With ωB97M-V//ωB97X-D3(BJ), we obtain for the gas-phase dissociation RuMeCl3⁻ → RuMeCl2 + Cl⁻ (remark: not checked against measurements; a ground state's spin is unsure) a dissociation energy at 0 K of 2.29 eV.